Formula  System  Functional  Remark  Result
near-interfacial H_i defect in an a-Al<sub>2</sub>O<sub>3</sub>/a-In<sub>3</sub>GaZn<sub>2</sub>O<sub>8</sub> stack  distance to interface 2 = 0.2 Å, in a-Al<sub>2</sub>O<sub>3</sub>, CN(O) = 1 at q = +1, CN(Ga) = 1 at q = -1, E<sub>F</sub> - E<sub>VBM</sub>(a-In<sub>3</sub>GaZn<sub>2</sub>O<sub>8</sub>) = 0, μ referenced to H<sub>2</sub> molecules  HSE06  one site in one model; not checked against measurements  formation energy (charge +1) -2.94 eV; formation energy (charge -1) 3.77 eV
CHCF2 adsorbed on Ir(111)  -  optB88-vdW//rev-vdW-DF2  the same calculation in rev-vdW-DF2 missed its lab check  formation energy (against CH4(g), HF(g) and H2(g)) 2.63 eV
peroxide defect formed by hole self-trapping (charge state +2) in a-In<sub>2</sub>O<sub>3</sub>  residing within a few Å of oxygen at the upper edge of the valence band, initially bound to indium at 2.09, 2.15 and 2.25 Å, E<sub>F</sub> at the bottom of the conduction band, relative to the film without defects  HSE06 (relaxed in HSE06)  a learned potential made the glass; not checked against measurements, and a related check on crystals missed; one site in one model  formation energy (charge +2) 2.08 eV
BH<sub>2</sub> on the (211) surface of rhodium  -  rev-vdW-DF2  this method missed its lab check  formation energy (against BH3(g) and H2(g)) -2.59 eV
N_O defect in melt-quenched amorphous InGaZnO<sub>4</sub> (quench rate: 3 K/ps)  E<sub>F</sub> at CBM, vs. ½N<sub>2</sub> and ½O<sub>2</sub>, original O-site coordination: 1 Zn (1.97 Å) + 3 In (2.10, 2.27, 2.45 Å)  HSE06  a learned potential made the glass; not checked against measurements, and a related check on crystals missed; a single hole may be bound too weakly; one site in one model  formation energy (charge 0) 4.60 eV
Zn_Al near the a-Al<sub>2</sub>O<sub>3</sub>/a-InGaZnO<sub>4</sub> interface  1.6 Å into the amorphous Al2O3 from interface 1, at a site bonded to 4 O, Fermi level at the VBM of amorphous InGaZnO4, against hcp Zn and fcc Al  r2SCAN  one site in one model; not converged with the cell's size; not checked against measurements  formation energy (charge -1) 5.25 eV
Ti(CH3CH(CH3)O)2(NH3) adsorbed on N/Ti-terminated TiN(100)  -  rev-vdW-DF2  this method missed its lab check  formation energy (against Ti(s), CH4(g), H2O(g), NH3(g) and H2(g)) -0.09 eV
Cl interstitial in amorphous Ga-Zn-O (Ga:Zn = 1:1)  at a site where it rests at charge -1 as a chloride ion, with Cl bonded to Zn at 2.49 Å, Zn at 2.54 Å, Zn at 2.54 Å, Zn at 2.66 Å, Fermi level at the conduction band minimum, against ½Cl2  HSE06 (relaxed in HSE06)  a learned potential made the glass; not checked against measurements; one site in one model; includes a lasting rearrangement of the glass  formation energy (charge -1) -1.01 eV
interstitial O in amorphous Ga-Zn oxide (Ga:Zn = 5:1)  at a site where it rests at charge 0 as a peroxide ion, with O bonded to Ga at 1.93 Å, Ga at 1.95 Å, and O bonded to Ga at 2.02 Å, Ga at 2.04 Å, Fermi level at the conduction band minimum, against ½O2  DD-PBE0  a learned potential made the glass; not checked against measurements, and a related check on crystals missed; one site in one model; includes a lasting rearrangement of the glass  formation energy (charge 0) 0.92 eV; formation energy (charge -2) -3.76 eV
N<sub>2</sub> molecule at an interstitial site in amorphous InGaZnO with an In:Ga:Zn ratio of 1:1:2  site beside a cavity, molecular N<sub>2</sub> when q = 0, no metal–N bond at either end, n-type limit with E<sub>F</sub> at the CBM, vs. N<sub>2</sub> gas  r2SCAN  a learned potential made the glass; not checked against measurements; without dispersion; one site in one model  formation energy (charge 0) 0.29 eV
CH2OH adsorbed on Si-terminated IrSi(011) (axes b < a < c)  -  optB88-vdW//rev-vdW-DF2  the same calculation in rev-vdW-DF2 missed its lab check  formation energy (against CH4(g), H2O(g) and H2(g)) 0.83 eV
H interstitial near the interface of pseudomorphic Al<sub>0.25</sub>Ga<sub>0.75</sub>N with GaN(0001)  2.7 Å into the GaN from interface 1, the Ga face, (0001), of GaN against Al0.25Ga0.75N, bonded to 1 Ga + 1 N at charge +1, bonded to 3 Ga at charge -1, Fermi level at the VBM of GaN, against H2 molecules  HISS  one site in one model; not checked against measurements  formation energy (charge +1) -1.13 eV; formation energy (charge 0) 3.13 eV; formation energy (charge -1) 5.55 eV
Al(EtCp)(CH3) adsorbed on Al/Ir-terminated IrAl(110)  -  optB88-vdW//rev-vdW-DF2  the same calculation in rev-vdW-DF2 missed its lab check  formation energy (against Al(s), CH4(g) and H2(g)) 4.41 eV
fluorine substituting for oxygen in amorphous indium gallium zinc oxide (In:Ga:Zn = 1:3:2)  oxygen position formerly bound to gallium at 1.86, 1.87 and 2.19 Å and indium at 2.30 Å, Fermi level at the bottom of the conduction band, relative to half a molecule each of F<sub>2</sub> and O<sub>2</sub>  HISS  a learned potential made the glass; not checked against measurements; one site in one model; the ion has left its site, so it's more like an interstitial near a neutral vacancy  formation energy (charge -1) -0.09 eV
F interstitial in amorphous In-Ga-Zn-O (In:Ga:Zn = 3:1:2)  site of a threefold-coordinated fluoride anion at charge -1, F bound to Zn at 1.96 Å and In at 2.20 and 2.54 Å, E<sub>F</sub> at the bottom of the conduction band, with respect to ½F<sub>2</sub>  HSE06 (relaxed in HSE06)  a learned potential made the glass; not checked against measurements; one site in one model  formation energy (charge -1) -3.07 eV
adsorbed CH<sub>3</sub>NCH<sub>2</sub>CHN(CH<sub>2</sub>)CH<sub>3</sub> on Co/Si-terminated CoSi(100)  -  rev-vdW-DF2  this method missed its lab check  formation energy (against CH4(g), NH3(g) and H2(g)) 4.18 eV